## AuMg3 (P6_3/mmc, #194), Cd_Mg (11-fold site), 1-in-24 doping, with -0.8% equibiaxial strain parallel to (0001)
PW91 results
electronic density of states near the Fermi level (within about 0.4 eV): 0.290 states/eV per atom

## Rh (rhodium) (Fm-3m, #225), Fe_Rh, 6.25% Fe-doped
r2SCAN results
electronic density of states near the Fermi level (within about 0.4 eV): 1.252 states/eV per atom
spin polarisation of the electronic states near the Fermi level: 1.25 %
total spin moment m_s of the cell: 2.475 μ_B
largest on-site spin moment: 3.278 μ_B

## hcp Hf (P63/mmc)
PBE results
electronic density of states near the Fermi level (within about 0.4 eV): 0.854 states/eV per atom

## VCrP2Se8 (C2)
rVV10 results
electronic density of states near the Fermi level (within about 0.4 eV): 0.360 states/eV per atom
spin polarisation of the electronic states near the Fermi level: 66.06 %
largest on-site spin moment: 2.698 μ_B

## 6R-calcium disilicide (R-3m, #166), Ga_Si (site 1 of 2), 1 out of 16
r2SCAN results
electronic density of states near the Fermi level (within about 0.4 eV): 0.140 states/eV per atom

## MoS2Se2Ta (P-6m2, #187)
LDA results
remark: doubtful
electronic density of states near the Fermi level (within about 0.4 eV): 0.396 states/eV per atom

## L10 CuNi
PBE results
remark: doubtful
electronic density of states near the Fermi level (within about 0.4 eV): 1.157 states/eV per atom
spin polarisation of the electronic states near the Fermi level: -16.94 %
largest on-site spin moment: 0.145 μ_B
mixing energy relative to Ni and Cu in the Fm-3m structure: 49.35 meV/atom

## ZrTiSi4 (Amm2), Ni substituting for Si (site 4 of 4), 1 in 20
LDA results
electronic density of states near the Fermi level (within about 0.4 eV): 0.297 states/eV per atom

## NiCuAl (P3m1)
RPBE results
electronic density of states near the Fermi level (within about 0.4 eV): 0.605 states/eV per atom

## Ni5Ti (F-43m, #216), Ni_Ti (q = 0), calculated in a cell of 24 atoms
WC results
electronic density of states near the Fermi level (within about 0.4 eV): 1.275 states/eV per atom

## In3Li (Pm-3m, #221), Ge_In, 1 out of 24
PBEsol results
electronic density of states near the Fermi level (within about 0.4 eV): 0.371 states/eV per atom

## C4GeSi5 (Cm, #8), B_Si (site 3 of 5), 1 out of 15
PBEsol results
electronic density of states near the Fermi level (within about 0.4 eV): 0.068 states/eV per atom

## Heusler Ni2SnV
SCAN results
electronic density of states near the Fermi level (within about 0.4 eV): 0.996 states/eV per atom
spin polarisation of the electronic states near the Fermi level: 32.30 %
largest on-site spin moment: 1.808 μ_B

## hexagonal close-packed osmium
LAK results
remark: doubtful
electronic density of states near the Fermi level (within about 0.4 eV): 0.516 states/eV per atom

## rock-salt ZrN (Fm-3m), neutral O interstitial, 32-atom cell
WC results
electronic density of states near the Fermi level (within about 0.4 eV): 0.316 states/eV per atom

## Pt2Se3Te (P-3m1, #164)
rev-vdW-DF2 results
electronic density of states near the Fermi level (within about 0.4 eV): 0.317 states/eV per atom

## Au2Cu2In3Sn (P3m1, #156), Ni_Au (next to 2 Cu, 3 In and 3 Sn), 12.5% Ni-doped
PBEsol results
electronic density of states near the Fermi level (within about 0.4 eV): 0.382 states/eV per atom

## CuIn2Ni (P4/mmm, #123)
LDA results
electronic density of states near the Fermi level (within about 0.4 eV): 0.330 states/eV per atom

## Ba2NbO6Sn (P4/mmm, #123)
PBEsol results
remark: doubtful
electronic density of states near the Fermi level (within about 0.4 eV): 0.202 states/eV per atom

## Sr2HfRuO6 (I4/m)
PBEsol results
electronic density of states near the Fermi level (within about 0.4 eV): 0.299 states/eV per atom
spin polarisation of the electronic states near the Fermi level: -60.65 %
largest on-site spin moment: 1.381 μ_B

## Ba3P (P-31m, #162), La_Ba, 1 out of 18
r2SCAN results
electronic density of states near the Fermi level (within about 0.4 eV): 1.205 states/eV per atom

## Al4CuTi (I-4m2, #119), N_i (q = 0), calculated in a cell of 24 atoms
r2SCAN results
electronic density of states near the Fermi level (within about 0.4 eV): 0.417 states/eV per atom

## TaNb3As2P2 (Cm), S substituting for P (next to 6 Nb), 16.7% S
r2SCAN+rVV10 results
electronic density of states near the Fermi level (within about 0.4 eV): 0.240 states/eV per atom

## VNbC2 (C2/m)
PBE results
electronic density of states near the Fermi level (within about 0.4 eV): 0.480 states/eV per atom